DFT results

PBEsol ΔSCF on r2SCAN+rVV10 geometries gives a C atom (in C2H5Zn; bonded to 2 H, C and Zn) of the adsorbed product of the step O-H* + ZnEt2 → O-ZnEt* + C2H6 on HfO2(001) (monoclinic, hydroxylated, bridging OH at 7.6 nm⁻²) (θ = 0.95 nm⁻²) (remark: not checked against measurements; the product may have lower forms) a core-level C 1s binding-energy shift (relative to C bonded to 2 H, C and Zn in gaseous ZnEt2) of -1.06 eV. r2SCAN ΔSCF on r2SCAN+rVV10 geometries gives a C atom (in C7H11Ru; bonded to H, 2 C and Ru) of the adsorbed product of the step O-H* + Ru(EtCp)(dmpd) → O-Ru(dmpd)* + EtCpH (dmpd = 2,4-dimethylpentadienyl) on α-cristobalite SiO2(101) with 4.9 single silanols per nm² (coverage 0.61 per nm²) (remark: not checked against measurements; the product may have lower forms) a core-level C 1s binding-energy shift (relative to C bonded to H, 2 C and Ru in gaseous Ru(EtCp)(dmpd), C-C 1.43 Å, C-Ru 2.22 Å) of 0.82 eV, an initial-state part of the C 1s shift (relative to C bonded to H, 2 C and Ru in gaseous Ru(EtCp)(dmpd), C-C 1.43 Å, C-Ru 2.22 Å) of 1.16 eV and a final-state (screening) part of the C 1s shift (relative to C bonded to H, 2 C and Ru in gaseous Ru(EtCp)(dmpd), C-C 1.43 Å, C-Ru 2.22 Å) of -0.34 eV.